When Lu-doped InGaZnO4 (R3m, 6.25% of Zn sites, 7.7×10²⁰ cm⁻³) (host crystal with unmixed Ga and Zn layers at its undoped r2SCAN lattice constants, regularly spaced neutral dopants, without spin-orbit effects) is calculated with r²SCAN (remark: not checked against measurements), the EF − EC (rigid-band approximation, undoped host at the same electron concentration) is 1.000 eV and the N(EF) of the undoped host with rigid bands filled to the same electron concentration is 1.5e+21 per eV per cm³.

We ran HSE06 on r2SCAN geometries on heavily arsenic-doped silicon (Fd-3m, 3.12% of sites substituted, 1.5×10²¹ cm⁻³) (periodically doped with neutral impurities, r2SCAN cell parameters from before doping, excluding SOC) (remark: not checked against measurements) and found that its penetration of the Fermi level into the conduction band is 0.360 eV.